crystal; space group; functional; remark; energy of mixing from Mg2YSi2 and Zn2YSi2 in the P4/mmm structure [meV/atom]
orthorhombic MgZnYSi2; #47; DFT (LDA); doubtful: the cell and its end members may not have kept one structure; -16.64
orthorhombic MgZn3Y2Si4; #69; r2SCAN-L; doubtful: the cell and its end members may not have kept one structure; -0.615